First-principles data

Ba₃Sb₂O₆ [P1̄, No. 2], free holes; HSE06 + SOC (remark: The holes are so heavy that they may hop rather than move in bands, which the calculation assumes); thermoelectric power at room temperature and a carrier density of 1e+18 cm⁻³ 648 μV/K; thermoelectric power at room temperature and a carrier density of 1e+19 cm⁻³ 450 μV/K; thermoelectric power at room temperature and a carrier density of 1e+20 cm⁻³ 254 μV/K; thermoelectric power at room temperature and a carrier density of 1e+21 cm⁻³ 61 μV/K
SrCaMgF₆ [P3̄1c, No. 163], free holes; HSE06 + SOC (remark: The holes are so heavy that they may hop rather than move in bands, which the calculation assumes); thermoelectric power at room temperature and a carrier density of 1e+18 cm⁻³ 858 μV/K; thermoelectric power at room temperature and a carrier density of 1e+19 cm⁻³ 660 μV/K; thermoelectric power at room temperature and a carrier density of 1e+20 cm⁻³ 461 μV/K; thermoelectric power at room temperature and a carrier density of 1e+21 cm⁻³ 264 μV/K
ordered Sb₂Se₀.₇₅S₂.₂₅ [P1̄, No. 2], free holes; r2SCAN + SOC (remark: The undoped crystal's own electrons and holes change the coefficient by 10 μV/K or more up to 10¹⁸ per cm³ at 900 K, and the second set's often at heavier doping and lower temperature too. Those values hang on the gap, and on giving electrons and holes the same relaxation time. r2SCAN usually makes a gap too narrow. In the DFT code and without spin-orbit coupling, HSE06 gives these bands a gap of 1.68 eV); thermoelectric power at room temperature and a carrier density of 1e+18 cm⁻³ 576 μV/K; thermoelectric power at room temperature and a carrier density of 1e+19 cm⁻³ 379 μV/K; thermoelectric power at room temperature and a carrier density of 1e+20 cm⁻³ 193 μV/K; thermoelectric power at room temperature and a carrier density of 1e+21 cm⁻³ 62 μV/K
NaAlP₂O₇ (sodium aluminium diphosphate) [P2₁/c, No. 14], free holes; r2SCAN + SOC; thermoelectric power at room temperature and a carrier density of 1e+18 cm⁻³ 682 μV/K; thermoelectric power at room temperature and a carrier density of 1e+19 cm⁻³ 484 μV/K; thermoelectric power at room temperature and a carrier density of 1e+20 cm⁻³ 286 μV/K; thermoelectric power at room temperature and a carrier density of 1e+21 cm⁻³ 97 μV/K
γ-gallium(II) selenide [R3m, No. 160], free holes; HSE06 + SOC; thermoelectric power at room temperature and a carrier density of 1e+18 cm⁻³ 430 μV/K; thermoelectric power at room temperature and a carrier density of 1e+19 cm⁻³ 237 μV/K; thermoelectric power at room temperature and a carrier density of 1e+20 cm⁻³ 83 μV/K; thermoelectric power at room temperature and a carrier density of 1e+21 cm⁻³ 20 μV/K
olivine-type CaYGaO₄ [Pnma, No. 62], n-type carriers; r2SCAN + SOC; thermoelectric power at room temperature and a carrier density of 1e+18 cm⁻³ -392 μV/K; thermoelectric power at room temperature and a carrier density of 1e+19 cm⁻³ -202 μV/K; thermoelectric power at room temperature and a carrier density of 1e+20 cm⁻³ -63 μV/K
Hg(NO₃)(OH) (mercury(II) hydroxide nitrate) [P2₁/c, No. 14], n-type carriers; r2SCAN + SOC; thermoelectric power at room temperature and a carrier density of 1e+18 cm⁻³ -444 μV/K; thermoelectric power at room temperature and a carrier density of 1e+19 cm⁻³ -250 μV/K; thermoelectric power at room temperature and a carrier density of 1e+20 cm⁻³ -90 μV/K; thermoelectric power at room temperature and a carrier density of 1e+21 cm⁻³ -23 μV/K
Ca₂BiF [P2₁/c, No. 14], n-type carriers; r2SCAN + SOC (remark: The undoped crystal's own electrons and holes change the coefficient by 10 μV/K or more up to 10¹⁸ per cm³ at 900 K, and the second set's often at heavier doping and lower temperature too. Those values hang on the gap, and on giving electrons and holes the same relaxation time. r2SCAN usually makes a gap too narrow); thermoelectric power at room temperature and a carrier density of 1e+18 cm⁻³ -466 μV/K; thermoelectric power at room temperature and a carrier density of 1e+19 cm⁻³ -274 μV/K; thermoelectric power at room temperature and a carrier density of 1e+20 cm⁻³ -121 μV/K; thermoelectric power at room temperature and a carrier density of 1e+21 cm⁻³ -57 μV/K